Calculated properties

r2SCAN gives Cd3SeTe2 (P-4m2) a mean atomic volume of 33.0 Å^3/atom.